Calculated properties

BeCaSe2 [Cm] | r2SCAN | elastic Debye temperature: 244.1 K
BiAg4K2As [Pmm2] | PBEsol | elastic Debye temperature: 140.4 K
MoTa2Si6 [C222] | PBEsol | elastic Debye temperature: 586.0 K
GaAl4As5 [I-4] | PET-MAD-S 1.6 (machine-learned potential) | elastic Debye temperature: 367.8 K